## supported Co_6 cluster on bare m-ZrO2(-111), most favorable stacked or standing-up configuration
r2SCAN+rVV10 results
d_min(Co-Co) in the cluster: 2.23 Å
nearest-neighbour distance to surface O: 1.91 Å
net Bader charge of the cluster: 0.69 e
Hirshfeld-partitioned net spin moment on the supported cluster: 12.0 μ_B
metal–support adhesion energy of the whole cluster, with the free cluster held in its adsorbed shape (positive if bound): 7.48 eV